Computed values

gas-phase ligand exchange SiCl4 + SiH2Cl2 → SiHCl3 + SiHCl3 by r2SCAN-D4//ωB97X-D3(BJ) (remark: not checked against measurements) → reaction enthalpy at 298 K -7.3 kJ/mol
gas-phase reaction Si(NHEt)(NMe2)3 → Si(NH2)(NMe2)3 + C2H4 by CCSD(T)//PBE0-D3(BJ) (remark: not checked against measurements) → reaction enthalpy at 298 K 65.6 kJ/mol